DFT results

Zr<sub>3</sub>CuSi<sub>3</sub>As<sub>3</sub> [P4/nmm] was studied in r2SCAN meta-GGA, where its shear modulus of elasticity equals 83 GPa and its Young's modulus E equals 206 GPa.
Cs4ZnGa2SnTe8 [Cc] was studied in r2SCAN meta-GGA, where its bulk modulus K equals 18 GPa.
Bi2Ta3S6 [P63/mcm] was studied in r2SCAN with the coupling to phonons, where its Sommerfeld constant γ from r2SCAN equals 11.58 mJ/(mol K²).
Within r2SCAN+rVV10, the (310) ordered In<sub>0.2</sub>Al<sub>0.8</sub>Sb surface [I-4] (remark: perhaps lowered by a distortion) is found to have a surface energy of 0.80 J/m².
Within r2SCAN meta-GGA, L21 Ni<sub>2</sub>ZrAl is found to have a volume per atom of 14.1 A^3/atom.
MnGe(BO3)2 [R-3] (temperature: 300) was studied in r2SCAN+U, where its Γ<sub>4ph</sub>/Γ<sub>total</sub> of heat-carrying phonons at 300 K (r2SCAN+U, BTE) equals 4.6 % and its thermal-conductivity-weighted median phonon mean free path Λ<sub>50</sub> at 300 K (Boltzmann transport, r2SCAN with Hubbard U) equals 44.5 nm.
Within r2SCAN meta-GGA, half-Heusler TaIrSn is found to have an electronic contribution to the dielectric constant from r2SCAN of 16.60.
Within r2SCAN+U, Li<sub>7</sub>V<sub>2</sub>O<sub>6</sub>F<sub>3</sub> [Cmcm] is found to have a volume per atom of 9.8 A^3/atom.
Within r2SCAN+rVV10, the (0001) copper(I) phosphate surface [P-3m1] is found to have an E<sub>vac</sub> − E<sub>VBM</sub> of 4.97 eV.
Within r2SCAN meta-GGA, Co<sub>11</sub>Si<sub>28</sub> [R-3m] is found to have a bulk modulus K of 167 GPa.
Within r2SCAN+rVV10, the (101) surface of Mg2Zn2N2IBr [Pbca] is found to have a surface energy of 0.85 J/m².
Within r2SCAN meta-GGA, MgAlRhO<sub>4</sub> [Imma] is found to have a ρ of 5.15 g/cm^3, an E<sub>hull</sub> (compound itself excluded from the hull) of 39 meV/atom and a cohesive energy (E<sub>coh</sub>) of 5.51 eV atom⁻¹.
Be<sub>4</sub>AlAsSe<sub>4</sub> [I-4] was studied in r2SCAN meta-GGA, where its ρ equals 4.10 g/cm^3, its E<sub>hull</sub> (compound itself excluded from the hull) equals 93 meV/atom and its cohesive energy (E<sub>coh</sub>) equals 3.96 eV atom⁻¹.
Within r2SCAN meta-GGA, RaTiO3 [R3m] is found to have a high-frequency dielectric constant of 4.89, a lowest Γ-point optical vibrational wavenumber of 163 cm^-1 and a wavenumber of the highest vibrational mode at the Brillouin zone center with TO–LO splitting of 701 cm^-1.
Li<sub>5</sub>Sc<sub>4</sub>NbRh<sub>4</sub>CdSn<sub>5</sub> [I-4] was studied in r2SCANh, where its high-frequency dielectric constant equals 21.86, its lowest Γ-point optical vibrational wavenumber equals 84 cm^-1 and its wavenumber of the highest vibrational mode at the Brillouin zone center with TO–LO splitting equals 420 cm^-1.
Within HSE06 hybrid DFT, K<sub>6</sub>NaGeVO<sub>8</sub> [P-1] is found to have a magnetic moment of 0.00 μB/atom.